First-principles data

| Formula | Symmetry | Method | Remark | Result |
|---|---|---|---|---|
| Mn2FeMoO6 | R3 | r²SCAN+U | - | magnetic moment per atom 0.6 μ_B/atom |
| K4CuO4 | C2/m | r2SCAN | - | volume per atom 18 Å³/atom |
| K2Eu2OTe2 | I4/mmm | r²SCAN+rVV10 | - | volume per atom 31 Å³/atom |
| CoNbO4 | C2/m | r²SCAN, on the structure from r²SCAN+U, of the electrons alone, at long wavelengths | - | index of refraction computed with r²SCAN 2.637; Δn (r2SCAN) 0.539 |
| copper(I) fluoride (CuF) | F$\bar{4}$3m | r²SCAN+rVV10 | - | volume per atom 13 Å³/atom |
| sodium tetrathiotantalate (Na$_{3}$TaS$_{4}$) | P$\bar{4}$2$_{1}$c | G0W0 from r²SCAN, before the exciton | - | calculated E$_{g}$ (G0W0, no excitonic correction) 3.88 eV |
| Zn$_{3}$MnTe$_{4}$ | P$\bar{4}$3m | r²SCAN+rVV10 | - | crystallographic density D$_{x}$ 5.47 g/cm3; ΔE vs. competing phases 15 meV/atom; energy of cohesion 2.84 eV per atom |
| CuPS | Imm2 | r2SCAN | - | volume per atom 17 Å³/atom |
| Sr$_{2}$BN$_{2}$Cl | Pnma | G0W0 with the Bethe-Salpeter equation (from r²SCAN) | estimated for the indirect exciton, with the direct one at 4.29 eV | calculated optical bandgap at the G0W0/BSE level 4.12 eV |
| SmMgIn | P$\bar{6}$2m | r2SCAN | - | crystallographic density D$_{x}$ 6.07 g/cm3; ΔE vs. competing phases -97 meV/atom; total DOS at the Fermi energy 0.13 per eV per atom |
| Os$_{3}$RhSi$_{4}$ | R3 | r2SCAN | - | ΔE$_{f}$ -0.4 eV per atom |
| LiFe2Pd4Cu | R-3m | r2SCAN | - | maximum magnetic moment on an individual atom 3.43 μB; saturation magnetisation μ_0M_s 0.84 T; magnitude of the spin polarization at the Fermi level 71 %; energy by which FM order is favored over the best competing order 33 meV per magnetic atom |